(100) CoFeMn surface (Fmm2), film thickness 5.5 Å by DFT-PBE -> net moment 2.34 μB per atom
BiI3-type vanadium tribromide by DFT-r2SCAN -> net moment 0.50 μB per atom
InBiMnTe4 (R3m), 2D slab, layer count 2 by PBE+D3(BJ) -> net moment 0.69 μB per atom
Sn3CuO4 (I4mm) by rev-vdW-DF2 -> net moment 0.05 μB per atom
Fe2PtNi (Pmmm), (110) surface, 8.5 Å film by DFT (LDA) -> net moment 1.65 μB per atom
VSe2 (vanadium(IV) selenide) (P-3m1), 2D slab, layer count 4 by DFT (LDA) (remark: not the ground state) -> net moment 0.00 μB per atom
(11-20) CuCo surface (P-6m2), film thickness 6.2 Å by DFT-PBE -> net moment 0.86 μB per atom
CoNi4Al3Si2 (Amm2) by BLYP -> net moment 0.03 μB per atom
(111) fcc nickel surface, film thickness 6.0 Å by DFT-r2SCAN (remark: doubtful) -> net moment 0.74 μB per atom
CrOBr (Pmmn), sheet, 2 layers by DFT (LDA) -> net moment 1.00 μB per atom
Fe, (111) film, about 8 Å thick, with Ni for the outermost Fe by PW91 -> net moment 2.21 μB per atom
Fe3PtPdNi (Pm) by DFT-PBEsol -> net moment 1.63 μB per atom
(110) Al2NiCo surface (P4/mmm), film thickness 8.2 Å by DFT (LDA) -> net moment 0.00 μB per atom
L12 Ni3Fe (Pm-3m), (111) surface, 8.1 Å film by PW91 -> net moment 1.17 μB per atom
SnGeCr2Te6, sheet by DFT-PBE -> net moment 0.60 μB per atom
PdNi (R-3m), (10-10) surface, 4.6 Å film by DFT (LDA) -> net moment 0.58 μB per atom